Computed values

We ran r²SCAN shifted to the HSE06 gap on monoclinic Cs2AgF8 (C2/m) and found that its n(0) is 2.04, its electronic dielectric constant is 4.18, its optical constant n at 589 nm is 1.70, its long-wavelength refractive-index anisotropy is 0.294, its birefringence Δn at 589 nm is 1.474 and its direct absorption edge (α = 1 μm⁻¹) is 1.66 eV.
When monoclinic Mg3Se2S (Cc) is calculated with r²SCAN+rVV10 shifted to the HSE06 gap, the n(0) is 2.05, the electronic dielectric constant is 4.22, the optical constant n at 589 nm is 2.13, the long-wavelength refractive-index anisotropy is 0.000, the birefringence Δn at 589 nm is 0.000 and the reciprocal dispersive power is 20.